wurtzite AlN (space group P63mc), Hf on Al's site next to Zr on Al's site, charge 0, spin 1, about Cs symmetry, nucleus: N with 3 Al at 1.89 to 1.90 Å, 1 Hf at 2.10 Å and 1 Zr at 2.79 Å, 2.79 Å from the atom with the most spin / r2SCAN on HSE06 geometries (remark: the ground state is unsure) / ¹⁴N NQCC: -1.06 MHz / integrated spin magnetization in the atom's Voronoi volume: 0.089 electrons
GaN, zinc–indium defect pair (Zn$_\text{Ga}$–In$_\text{Ga}$), charge 0, spin 1/2, about Cs symmetry, nucleus: N with 3 Ga at 1.94 to 1.95 Å and 1 Zn at 2.13 Å, with the most spin / r2SCAN on HSE06 geometries / ¹⁴N NQCC: 1.37 MHz / integrated spin magnetization in the atom's Voronoi volume: 0.286 electrons